Computed values

Formula	System	Theory	Remark	ν̃_harm [cm-1]
(101)-oriented alpha-cristobalite SiO2 with 4.9 Q3 Si-OH surface sites per nm²	loss peak (mostly the O-H stretch of weakly hydrogen-bonded OH bonded to Si) in the infrared difference spectrum (after less before, reacting groups only, field normal to the surface, 20 cm-1 line width) of the step Mg-O-H* + HfCl4 → Mg-O-HfCl3* + HCl (earlier: MgCp2 binds at O-H and loses Cp as CpH, then H2O replaces the grafted group's Cp with OH, releasing CpH), computational cell 1.6 nm² in area	r2SCAN+rVV10	such values missed their lab check in r2SCAN+rVV10; other bonds also changed, which the equation doesn't show; the product may have lower forms	3658
hydroxyl-terminated monoclinic HfO2(-111) with 2.3 terminal and 2.3 bridged OH per nm²	loss peak (mostly the O-H stretch of OH bonded to two Hf) in the infrared difference spectrum (after less before, reacting groups only, field normal to the surface, 20 cm-1 line width) of the step O-MoF5* + H2O → O-MoF4(OH)* + HF (earlier: MoF6 binds at O-H and loses F as HF), computational cell 1.3 nm² in area	r2SCAN+rVV10	such values missed their lab check in r2SCAN+rVV10; other bonds also changed, which the equation doesn't show; the product may have lower forms	3827